Calculated properties

[CCSD(T)//ωB97X-D3(BJ)] Cl-loss channel forming Hf(OH)⁻ in DEA to gaseous HfCl(OH) (remark: not checked against measurements; the spin-orbit correction may lower a closed shell slightly too much): thermochemical threshold Eth(0 K) = 5.24 eV